DFT results

formula	case	functional	remark	isotropic ¹¹⁵In HFCC [MHz]	¹¹⁵In A-tensor principal value (smallest by absolute value) [MHz]	principal hyperfine parameter Aii of ¹¹⁵In (second largest in magnitude) [MHz]	principal value of A(¹¹⁵In) with the largest magnitude [MHz]
amorphous InGaZnO4 of low density (5.24 g/cm³)	In atom (neighbours O at 2.10, 2.12, 2.14, 2.20 and 2.23 Å; nearest metal Zn at 3.01 Å; 3.61 Å from the defect) at an O vacancy holding one H (charge 0; as H on metal; the missing O was bonded to 1 In, 1 Ga and 1 Zn; nearest metals Ga at 1.7 Å, Zn at 1.9 Å, Zn at 2.9 Å, In at 3.1 Å and In at 3.6 Å)	r²SCAN	not checked against measurements; a learned potential made the glass; it may ionize in a larger cell; this method's Ga and In couplings were 30 to 70% too small in two measured radicals; the isotropic part lacks core polarization	225	224	224	227